Computed values

TaAsO (space group P2₁/c) by TM → volume per atom 15 Å³/atom